- YRh3C [Pm-3m], holes: HSE06 + spin-orbit coupling Seebeck coefficient at 300 K and a carrier concentration of 1e+18 cm⁻³ -10 μV/K, Seebeck coefficient at 300 K and a carrier concentration of 1e+19 cm⁻³ -10 μV/K, Seebeck coefficient at 300 K and a carrier concentration of 1e+20 cm⁻³ -9 μV/K, Seebeck coefficient at 300 K and a carrier concentration of 1e+21 cm⁻³ 22 μV/K
- rhombohedral V3GaCoSe8 [R3m, no. 160], 600 K: r²SCAN third- to second-order force ratio F3/F2 in percent at classical thermal displacements 23, four-phonon share of heat-carrying phonon scattering in per cent 6, coherence contribution to lattice thermal conductivity in percent 5
- tetragonal MgBa2F6 [I4/mmm, no. 139]: r²SCAN closest Mg–F contact distance 1.92 Å, closest Ba–F contact distance 2.59 Å
- orthorhombic ScYBa2O5 [Cmc2_1, no. 36]: r²SCAN refractive index for light polarized along the a axis 2.004, nb 2.005, refractive index for light polarized along the c axis 1.954
- beta-BiCsS2: HSE clamped-ion dielectric permittivity ε(∞) 5.24, optical index n 2.29, birefringence 0.390, optical reflectivity at photon energies below Eg 0.154, electronic polarizability 18.6 Å³ per formula unit
- minrecordite CaZnC2O6: r²SCAN rms vibrational amplitude of oxygen in the c direction at 298 K 0.116 Å, u_rms,⊥c(O, 298 K) 0.093 Å
- cubic RuFeBa2O6 [Fm-3m, no. 225], 300 K: r2SCAN+U median MFP of heat-carrying phonons 14 nm, median speed of heat-carrying phonons 3.1 km s⁻¹, median τph (heat carriers) 5.5 ps
- orthorhombic ordered Mg0.5Zn0.5Se [Pmc2_1, no. 26]: r2SCAN+rVV10 and r2SCAN average longitudinal optical (LO) phonon energy 36 meV
- trigonal RuBaSbO6 [P312, no. 149], 600 K: r²SCAN median phonon group velocity (heat-carrying modes, minimum-κ direction) 1.6 km s⁻¹, median heat-carrier lifetime in the least thermally conductive direction 6.0 ps
- (NH4)2NaAlF6 [Fm-3m]: r²SCAN (remark: has imaginary modes; without LO-TO splitting) maximum zone-center phonon frequency (no LO-TO splitting) 3490 cm⁻¹
- monoclinic Mg2AsPO7 [Cm, no. 8], mobile holes (h⁺): HSE06 + spin-orbit coupling Seebeck coefficient at 600 K and a carrier concentration of 1e+18 cm⁻³ 757 μV/K, Seebeck coefficient at 600 K and a carrier concentration of 1e+19 cm⁻³ 558 μV/K, Seebeck coefficient at 600 K and a carrier concentration of 1e+20 cm⁻³ 361 μV/K, Seebeck coefficient at 600 K and a carrier concentration of 1e+21 cm⁻³ 170 μV/K
- orthorhombic Ta4FeNiO12 [Cmmm, no. 65], 600 K: r2SCAN+U upper cut-off frequency enclosing 50% of the integrated spectral thermal conductivity κ(ω) 74 cm⁻¹, upper cut-off frequency enclosing 90% of the integrated spectral thermal conductivity κ(ω) 291 cm⁻¹